Computed values

We ran PBEsol+DMFT at 600 K with a fixed double counting, paramagnetic on CoPdGa3 (space group P3m1) (double counting: fixed, bands: pbesol, kelvin: 600) and found that its computed paramagnetic-phase band gap from dynamical mean-field theory is 0.0 eV, its effective mass enhancement from dynamical mean-field theory is 1.28, its linear specific-heat coefficient γ (DMFT, per f.u.) is 7.4 mJ/(mol K²), its largest long-lived local moment along one axis in paramagnetic DMFT is 0.20 Bohr magnetons and its maximum instantaneous local moment along a single axis (DMFT) is 1.38 Bohr magnetons. When Fe4AlGeSi4 (space group P4/mmm) (double counting: fixed, bands: r2scan, kelvin: 600) is calculated with r²SCAN+DMFT at 600 K with a fixed double counting, paramagnetic, the computed paramagnetic-phase band gap from dynamical mean-field theory is 0.0 eV, the effective mass enhancement from dynamical mean-field theory is 1.17, the linear specific-heat coefficient γ (DMFT, per f.u.) is 6.0 mJ/(mol K²), the largest long-lived local moment along one axis in paramagnetic DMFT is 0.07 Bohr magnetons and the maximum instantaneous local moment along a single axis (DMFT) is 1.54 Bohr magnetons. We ran PBEsol+DMFT at 600 K with U = 5.9 eV and a fixed double counting, paramagnetic on Ti4Cr2Ge5 (space group Ibam) (u: 5.9, double counting: fixed, bands: pbesol, kelvin: 600) and found that its computed paramagnetic-phase band gap from dynamical mean-field theory is 0.0 eV, its effective mass enhancement from dynamical mean-field theory is 1.60, its linear specific-heat coefficient γ (DMFT, per f.u.) is 32.8 mJ/(mol K²), its largest long-lived local moment along one axis in paramagnetic DMFT is 0.94 Bohr magnetons and its maximum instantaneous local moment along a single axis (DMFT) is 2.27 Bohr magnetons. When NbMn2 (space group P63/mmc) (double counting: fixed, bands: r2scan, kelvin: 600) is calculated with r²SCAN+DMFT at 600 K with a fixed double counting, paramagnetic, the computed paramagnetic-phase band gap from dynamical mean-field theory is 0.0 eV, the largest long-lived local moment along one axis in paramagnetic DMFT is 0.94 Bohr magnetons and the maximum instantaneous local moment along a single axis (DMFT) is 2.27 Bohr magnetons. When Nb2Fe3Ru (space group P6_3/mmc) (double counting: fixed, bands: pbesol, kelvin: 600) is calculated with PBEsol+DMFT at 600 K with a fixed double counting, paramagnetic, the computed paramagnetic-phase band gap from dynamical mean-field theory is 0.0 eV, the effective mass enhancement from dynamical mean-field theory is 1.80, the linear specific-heat coefficient γ (DMFT, per f.u.) is 32.8 mJ/(mol K²), the largest long-lived local moment along one axis in paramagnetic DMFT is 0.79 Bohr magnetons and the maximum instantaneous local moment along a single axis (DMFT) is 2.01 Bohr magnetons. We ran r²SCAN+DMFT at 600 K, paramagnetic on Cu5FeRh6O13 (space group P-6m2) (double counting: following, kelvin: 600) and found that its computed paramagnetic-phase band gap from dynamical mean-field theory is 1.6 eV, its largest long-lived local moment along one axis in paramagnetic DMFT is 4.58 Bohr magnetons and its maximum instantaneous local moment along a single axis (DMFT) is 4.62 Bohr magnetons. We ran PBEsol+DMFT at 600 K with a fixed double counting, paramagnetic on Mn3Al2Si4 (space group Cmcm) (double counting: fixed, bands: pbesol, kelvin: 600) and found that its computed paramagnetic-phase band gap from dynamical mean-field theory is 0.0 eV, its effective mass enhancement from dynamical mean-field theory is 1.72, its linear specific-heat coefficient γ (DMFT, per f.u.) is 18.1 mJ/(mol K²), its largest long-lived local moment along one axis in paramagnetic DMFT is 0.43 Bohr magnetons and its maximum instantaneous local moment along a single axis (DMFT) is 1.90 Bohr magnetons. We ran PBEsol+DMFT at 600 K with a fixed double counting, paramagnetic on LuScVFe3 (space group P6_3mc) (double counting: fixed, bands: pbesol, kelvin: 600) and found that its computed paramagnetic-phase band gap from dynamical mean-field theory is 0.0 eV, its effective mass enhancement from dynamical mean-field theory is 2.00, its linear specific-heat coefficient γ (DMFT, per f.u.) is 61.4 mJ/(mol K²), its largest long-lived local moment along one axis in paramagnetic DMFT is 0.86 Bohr magnetons and its maximum instantaneous local moment along a single axis (DMFT) is 2.02 Bohr magnetons. When Ti2Nb3Fe10Sn5 (space group Immm) (double counting: fixed, bands: pbesol, kelvin: 600) is calculated with PBEsol+DMFT at 600 K with a fixed double counting, paramagnetic, the computed paramagnetic-phase band gap from dynamical mean-field theory is 0.0 eV, the effective mass enhancement from dynamical mean-field theory is 2.30, the linear specific-heat coefficient γ (DMFT, per f.u.) is 134.2 mJ/(mol K²), the largest long-lived local moment along one axis in paramagnetic DMFT is 0.70 Bohr magnetons and the maximum instantaneous local moment along a single axis (DMFT) is 1.85 Bohr magnetons. We ran r²SCAN+DMFT at 600 K with a fixed double counting, paramagnetic on Nb12MoSn3 (space group Pmmm) and found that its computed paramagnetic-phase band gap from dynamical mean-field theory is 0.0 eV, its effective mass enhancement from dynamical mean-field theory is 1.09, its linear specific-heat coefficient γ (DMFT, per f.u.) is 32.8 mJ/(mol K²), its maximum instantaneous local moment along a single axis (DMFT) is 1.76 Bohr magnetons and its largest long-lived local moment along one axis in paramagnetic DMFT is 0.12 Bohr magnetons. We ran r²SCAN+DMFT at 600 K with a fixed double counting, paramagnetic on Co2Rh (space group Pnma) (double counting: fixed, bands: r2scan, kelvin: 600) and found that its computed paramagnetic-phase band gap from dynamical mean-field theory is 0.0 eV. We ran PBEsol+DMFT at 600 K with a fixed double counting, paramagnetic on Mn2MoGe (space group I4/mmm) (double counting: fixed, bands: pbesol, kelvin: 600) and found that its computed paramagnetic-phase band gap from dynamical mean-field theory is 0.0 eV, its largest long-lived local moment along one axis in paramagnetic DMFT is 2.41 Bohr magnetons and its maximum instantaneous local moment along a single axis (DMFT) is 2.97 Bohr magnetons. When HfMn4P2 (space group P42/mnm) (u: 6.7, j: 0.82, double counting: fixed, bands: r2scan, kelvin: 600) is calculated with r²SCAN+DMFT at 600 K with U = 6.7 eV, J = 0.82 eV and a fixed double counting, paramagnetic, the computed paramagnetic-phase band gap from dynamical mean-field theory is 0.0 eV, the largest long-lived local moment along one axis in paramagnetic DMFT is 0.70 Bohr magnetons and the maximum instantaneous local moment along a single axis (DMFT) is 2.16 Bohr magnetons. We ran r²SCAN+DMFT at 600 K, paramagnetic on Ni18AlO38 (space group P-3) (double counting: following, bands: r2scan, kelvin: 600) and found that its computed paramagnetic-phase band gap from dynamical mean-field theory is 0.0 eV, its effective mass enhancement from dynamical mean-field theory is 1.08, its linear specific-heat coefficient γ (DMFT, per f.u.) is 59.5 mJ/(mol K²), its largest long-lived local moment along one axis in paramagnetic DMFT is 0.04 Bohr magnetons and its maximum instantaneous local moment along a single axis (DMFT) is 1.18 Bohr magnetons. We ran PBEsol+DMFT at 600 K with a fixed double counting, paramagnetic on Ni4Pd (space group I4/m) (double counting: fixed, bands: pbesol, kelvin: 600) and found that its computed paramagnetic-phase band gap from dynamical mean-field theory is 0.0 eV, its effective mass enhancement from dynamical mean-field theory is 2.10, its linear specific-heat coefficient γ (DMFT, per f.u.) is 98.4 mJ/(mol K²), its largest long-lived local moment along one axis in paramagnetic DMFT is 0.36 Bohr magnetons and its maximum instantaneous local moment along a single axis (DMFT) is 1.04 Bohr magnetons. When Fe9Al13Ge2 (space group P2/m) is calculated with PBEsol+DMFT at 600 K with a fixed double counting, paramagnetic, the computed paramagnetic-phase band gap from dynamical mean-field theory is 0.0 eV, the effective mass enhancement from dynamical mean-field theory is 1.31, the linear specific-heat coefficient γ (DMFT, per f.u.) is 15.3 mJ/(mol K²), the maximum instantaneous local moment along a single axis (DMFT) is 1.66 Bohr magnetons and the largest long-lived local moment along one axis in paramagnetic DMFT is 0.19 Bohr magnetons.